First-principles data

We ran PBEsol ΔSCF on r²SCAN+rVV10 geometries on a surface Y atom (bonded to 6 O, and to Cl of the adsorbate; 1.6 Å below the adsorbate-free surface's top heavy atom) beside the adsorbed product of the step O-H* + HfCl4 → O-HfCl3* + HCl on hydroxylated bixbyite Y<sub>2</sub>O<sub>3</sub>(111) substrate with 3.1 × 10¹⁴ bridging OH groups/cm² (coverage 0.52 × 10¹⁴ cm⁻²) (remark: its lab check passed, but had no case like this; the product may have lower forms; less sure for a transition metal in a compound) and found that its Y 3d5/2 chemical shift referenced to the substrate's own Y 3d5/2 line is 0.17 eV.